crystal & functional & crystal lattice energy [kJ/mol] \\
\hline
carbon dioxide-I & r2SCAN+rVV10 & 33.3 \\